Computed values

1. AlMe2Cl adsorbed on α-quartz SiO2(0001) with 9.7 geminal silanols per nm², molecular adsorption, coverage 0.70 nm⁻²: HSE06-D3//r2SCAN+rVV10 (remark: the same calculation in r2SCAN+rVV10 missed its lab check) adsorption energy (against half a free [AlMe2Cl]2 molecule) -0.63 eV